Computed values

r2SCANh predicts that Lu₂MoO₆ (P321, no. 150) has a magnetization M of 0.0 μB/atom. r²SCAN gives SmAlGe (I4₁md, no. 109) (remark: 4f moments left out) a magnetization M of 0.0 μB/atom. r²SCAN predicts that La₂W₃O₁₂ (C2/c, no. 15) has a magnetization M of 0.0 μB/atom. r2SCAN+rVV10 predicts that Ba₄Se₃S (I4/mmm, no. 139) has a magnetization M of 0.0 μB/atom. r²SCAN predicts that TiGe2O6 (P42/mnm) has a magnetization M of 0.0 μB/atom. r²SCAN gives HfCoGa₅ (P4/mmm, no. 123) a magnetization M of 0.0 μB/atom. r2SCAN+rVV10 gives β-Li₃PO₄ a magnetization M of 0.0 μB/atom. rev-vdW-DF2 predicts that Bi₈S₃ (R3̄m, no. 166) has a magnetization M of 0.0 μB/atom. r2SCAN+rVV10 predicts that CsTeSe₃ (P2₁/c, no. 14) has a magnetization M of 0.0 μB/atom. r²SCAN predicts that calcite-type ScBO₃ has a magnetization M of 0.0 μB/atom. r²SCAN gives PbPr₂O₂ (I4/mmm, no. 139) (remark: 4f moments left out) a magnetization M of 0.0 μB/atom. HSE06 predicts that TlAcO₃ (P2₁/m, no. 11) has a magnetization M of 0.0 μB/atom. r²SCAN gives Ba8Sb10O27 (R3) a magnetization M of 0.0 μB/atom. HSE06 predicts that Ti₂SnO₅ (Pmmn, no. 59) has a magnetization M of 0.0 μB/atom. r²SCAN predicts that Zr₃Mn₂Ga₆ (Pmmn, no. 59) has a magnetization M of 0.0 μB/atom. r2SCAN+D4 gives BiCdO₂Br (I4mm, no. 107) a magnetization M of 0.0 μB/atom.